Calculated properties

| Formula | Space group | Case | Functional | Remark | Result | lab value |
|---|---|---|---|---|---|---|
| diamond cubic Si | Fd-3m | (001) facet, 4.1 Å layer with hydrogen surface passivation | HSE | - | calculated band gap E_g 3.0 eV | bulk Si (crystalline, Fd-3m): band gap = 1.1 eV |
| Mg4ZnCdO6 | Pm | - | vdW-DF | - | cell volume per atom 11 Å^3/atom | - |
| WTe2 | - | sheet | GGA-PBEsol | - | CBM depth below vacuum 3.5 eV | - |
| As2Se3 | P2_1/c | two-dimensional (2D) nanosheet, thickness 1 layer | PBE+D3(BJ) | - | CBM depth below vacuum 3.8 eV | - |
| ScBiSb2Se2Te4 | - | two-dimensional (2D) nanosheet | HSE | doubtful | E_vac − E_VBM 5.7 eV | - |
| MgZnSi2O6 | R3 | neutral F in an interstitial position, supercell of 40 atoms | GGA-PBEsol | - | net μ_spin per cell 1 μ_B; max. atomic spin moment m_s 0.493 μ_B | - |
| CuCrGe2O6 | R3 | Co substitutional on Cr, substituted fraction x = 1/4 | GGA-PBE | - | net μ_spin per cell 13 μ_B; max. atomic spin moment m_s 2.521 μ_B | - |
| alpha-SnO | P4/nmm | - | PBE+D3(BJ) | - | N(E) within ~0.2 eV of E_F 0.036 states/eV per atom | - |